Pb3SnS4 (space group C2/c) by AM05 (remark: doubtful: it includes the strain energy of another functional's geometry) → ΔE relative to the C2/m ordered structure (42% unlike pairs) 0.045 meV per atom